First-principles data

| Formula | Symmetry | Method | Result |
|---|---|---|---|
| InGa2AlSb3As | Amm2, No. 38 | HSE06 | electron band mass 0.05 m₀ |
| ScHf2N3 | P-3m1, No. 164 | SOGGA | average DOS within approximately ±0.2 eV of the Fermi level 0.243 states/eV per atom |